Q: What does DFT-r2SCAN give for barium indium niobate (space group P4/mmm)?
A: The effective hole mass parallel to the ab plane is 0.44 mₑ.

Q: What does DFT-r2SCAN give for Tm(SeO3)Cl (space group Pnma)?
A: The hole effective mass along a is 2.5 mₑ, the hole effective mass along the c axis is 3.3 mₑ and the hole effective mass along the b axis is 8.0 mₑ.

Task: estimate the DFT-r2SCAN result for Th2Te3O11 (space group P2_1/c).
Answer: hole effective mass along the b axis 1.4 mₑ, valence-band hole effective mass at an angle of 4° to c 5.3 mₑ and hole eff. mass (4° from bc-plane normal) 12 mₑ

Task: estimate the r2SCAN+rVV10 result for LiYI3 (space group P2_1/m).
Answer: hole effective mass along the b axis 2.4 mₑ and hole effective mass along a direction 6° from [10−1] 6.2 mₑ

Q: What does DFT-r2SCAN give for LiGeTaO5 (space group C2/c)?
A: The hole eff. mass (3° from bc-plane normal) is 1.8 mₑ, the valence-band hole effective mass at an angle of 3° to c is 4.7 mₑ and the hole effective mass along the b axis is 14 mₑ.

Q: What does DFT-r2SCAN give for AgPtPS2 (space group Cmc2_1)?
A: The hole effective mass along a is 0.29 mₑ, the hole effective mass along the b axis is 0.75 mₑ and the hole effective mass along the c axis is 1.3 mₑ.

Task: estimate the DFT-r2SCAN result for Na2Cm2Ti3O10 (space group I4/mmm).
Answer: effective hole mass parallel to the ab plane 3.3 mₑ

Q: What does r2SCAN+U give for Ba6ZnCo5Si6O24 (space group P1)?
A: The hole effective mass along a direction 17° from [11−1] is 37 mₑ.

Q: What does r2SCAN+rVV10 give for TlInP2Se6 (space group P-1)?
A: The hole effective mass along a direction 7° from [111] is 0.78 mₑ, the effective mass of holes at 19° to the a-axis is 1.9 mₑ and the effective hole mass along a direction 30 degrees from the crystallographic b axis is 6.0 mₑ.

Q: What does DFT-r2SCAN give for NaBiWMoO8 (space group I-4)?
A: The effective hole mass parallel to the ab plane is 1.1 mₑ.

Task: estimate the r2SCAN+rVV10 result for Sr5PbSe6 (space group C2/m).
Answer: effective mass of holes at 2° to the a-axis 3.1 mₑ, hole effective mass along the b axis 3.6 mₑ and hole eff. mass (2° from ab-plane normal) 4.4 mₑ

Q: What does r2SCAN+rVV10 give for Sr3Pr2UP6 (space group C2/m)?
A: The hole eff. mass (3° from bc-plane normal) is 0.78 mₑ, the hole effective mass along the b axis is 1.5 mₑ and the valence-band hole effective mass at an angle of 3° to c is 1.9 mₑ.

Q: What does DFT-r2SCAN give for NaHoP2O7 (space group P21/c)?
A: The hole effective mass along the b axis is 4.7 mₑ and the hole eff. mass (20° from bc-plane normal) is 23 mₑ.

Task: estimate the r2SCAN+rVV10 result for PaOCl (space group R-3m).
Answer: effective hole mass parallel to the ab plane 11 mₑ and hole effective mass along the c axis 7.5 mₑ

Task: estimate the DFT-r2SCAN result for RaAl2Sb2O7 (space group R32).
Answer: effective hole mass parallel to the ab plane 5.2 mₑ and hole effective mass along the c axis 1.2 mₑ

Q: What does DFT-r2SCAN give for Ba3CdGe2O8 (space group P-3m1)?
A: The effective hole mass parallel to the ab plane is 3.0 mₑ and the hole effective mass along the c axis is 2.6 mₑ.